First-principles data

r2SCAN predicts that the (111) facet of cubic GeSi64 [P-43m] (terminated by Ge over 16 Si) has an electron work function of 4.73 eV.